DFT results

r2SCAN meta-GGA gives ScAuS2 in R-3m (evaluated at temperature T = 300 K) a lattice thermal conductivity within one 100 nm grain (a) of 4.5 W/(m K), a lattice thermal conductivity within one 100 nm grain (b) of 4.5 W/(m K) and a lattice thermal conductivity within one 100 nm grain (c) of 6.0 W/(m K).

r2SCAN meta-GGA predicts that SnIn2SrO6 in R-3 (evaluated at temperature T = 300 K) has a lattice thermal conductivity within one 100 nm grain (a) of 6.3 W/(m K), a lattice thermal conductivity within one 100 nm grain (b) of 6.3 W/(m K) and a lattice thermal conductivity within one 100 nm grain (c) of 2.8 W/(m K).

r2SCAN+rVV10 gives CdTbCsSe3 in Cmcm (evaluated at temperature T = 300 K) a lattice thermal conductivity within one 100 nm grain (a) of 1.6 W/(m K), a lattice thermal conductivity within one 100 nm grain (b) of 0.48 W/(m K) and a lattice thermal conductivity within one 100 nm grain (c) of 1.1 W/(m K).

r2SCAN meta-GGA gives olivine-type HoNaGeO4 (evaluated at temperature T = 600 K) a lattice thermal conductivity within one 100 nm grain (a) of 1.7 W/(m K), a lattice thermal conductivity within one 100 nm grain (b) of 2.4 W/(m K) and a lattice thermal conductivity within one 100 nm grain (c) of 1.8 W/(m K).

r2SCAN meta-GGA predicts that YOS in Cmce (evaluated at temperature T = 600 K) has a lattice thermal conductivity within one 100 nm grain (a) of 1.4 W/(m K), a lattice thermal conductivity within one 100 nm grain (b) of 3.9 W/(m K) and a lattice thermal conductivity within one 100 nm grain (c) of 3.6 W/(m K).

r2SCAN meta-GGA gives PdCaF6 in R-3 (evaluated at temperature T = 300 K) a lattice thermal conductivity within one 100 nm grain (a) of 1.4 W/(m K), a lattice thermal conductivity within one 100 nm grain (b) of 1.4 W/(m K) and a lattice thermal conductivity within one 100 nm grain (c) of 1.8 W/(m K).

r2SCAN meta-GGA gives Li3Sr2C6O6N6F in P63/m (at 600 K) a lattice thermal conductivity within one 100 nm grain (a) of 1.3 W/(m K), a lattice thermal conductivity within one 100 nm grain (b) of 1.3 W/(m K) and a lattice thermal conductivity within one 100 nm grain (c) of 1.2 W/(m K).

r2SCAN meta-GGA gives VRuSrO6 in P3 (evaluated at temperature T = 300 K) a lattice thermal conductivity within one 100 nm grain (a) of 3.9 W/(m K), a lattice thermal conductivity within one 100 nm grain (b) of 3.9 W/(m K) and a lattice thermal conductivity within one 100 nm grain (c) of 2.2 W/(m K).